Q: What does DFT-HSE06 give for Ti₆NbMoCu₄ (Pmmm, No. 47) (superlattice with 1/1 periodicity) (remark: doubtful: it includes the strain energy of another functional's geometry)?
A: The heat of formation is 0.03 eV atom⁻¹.

Q: What does DFT-HSE06 give for Pb₄Cd₂Se₃S₃ (Pmmn, No. 59) (superlattice with 2/2 periodicity)?
A: The mean bond length at the Se site for 6-fold coordination is 2.996 Å.

Q: What does SG4 give for Nb₂NiRu (Pmma, No. 51) (superlattice with 2/2 periodicity)?
A: The average DOS within approximately ±0.4 eV of the Fermi level is 0.984 states/eV per atom.

Task: estimate the DFT-r2SCAN result for NbCrB3 (Amm2) (1 + 1 superlattice) (remark: doubtful: it includes the strain energy of another functional's geometry).
Answer: heat of formation -0.53 eV atom⁻¹

Task: estimate the DFT (LDA) result for Ta₂WFe (P4/mmm, No. 123).
Answer: average DOS within approximately ±0.4 eV of the Fermi level 0.759 states/eV per atom, spin polarization near the Fermi level 10.45 %, Voigt–Reuss–Hill shear modulus 83.15 GPa, VRH Young's modulus 225.6 GPa, C11 396.8 GPa and C12 208.0 GPa

Task: estimate the DFT-r2SCAN result for CuTlSe2 (I-42d).
Answer: theoretical density 6.878 g/cm^3, mean nearest-neighbour distance 2.488 Å, lattice parameter along the a axis 5.891 Å, cell length c 11.85 Å and mean bond length at the Tl site for 4-fold coordination 2.721 Å
Experiment gives CuTlSe2 (I-42d) a density of 7.11 g/cm³ (chalcopyrite, L.T.) and a = 5.844, c = 11.65 Å (chalcopyrite, L.T., 298 K).

Q: What does r²SCAN+D3(BJ) give for a two-dimensional crystal of NbSeTe (bilayer, parallel stacking, Se over Nb)?
A: The average DOS within approximately ±0.2 eV of the Fermi level is 0.985 states/eV per atom and the adhesion energy between the two layers is 0.456 J/m^2.

Q: What does r²SCAN+D3(BJ) give for Y2H2ClI3 (P3m1)?
A: The heat of formation is -1.71 eV atom⁻¹.

Task: estimate the PET-MAD-S 1.6 (machine-learned potential) result for RuGe (Pm3̄m, No. 221).
Answer: heat of formation -0.23 eV atom⁻¹

Task: estimate the DFT-r2SCAN result for SrSe₂Te (P4̄2₁m, No. 113).
Answer: mean atomic volume 28.0 Å3/atom

Q: What does DFT-r2SCAN give for TaRhCu (I4mm)?
A: The mean atomic volume is 14.6 Å3/atom.

Q: What does DFT-HSE06 give for SrNi₂Ge (R3̄m, No. 166) (remark: doubtful: it includes the strain energy of another functional's geometry)?
A: The heat of formation is -0.43 eV atom⁻¹.